At the HISS + one-dimensional multiphonon theory with HSE06 coupling level, a Mo substitutional on Al in alpha-Al2O3 (net spin 3 μB at charge 0 and 2 μB at charge -1) (remark: a lower electronic state was found; from an extrapolated curve; such values missed their lab check badly, and real capture can be far faster) shows a direct nonradiative multiphonon electron capture cross section at T = 300 K, initial charge state 0 of 4e-18 cm².